DFT results

| formula | system | functional | remark | solution energy at the most stable site (relative to the free gas, negative if bound, median of 5 cells) [eV] | ZPE-corrected solution energy at the most stable site (relative to the free gas, negative if bound, median of 5 cells) [eV] |
|---|---|---|---|---|---|
| hydrogenated amorphous silicon carbonitride (a-SiCN:H, 21 at.% H, Si46N32C26H28 cell) | one Ne atom | r2SCAN+rVV10 | not checked against measurements; the glass is a bond-switching model; in some cells counted from a lower form of the glass | -0.15 | -0.14 |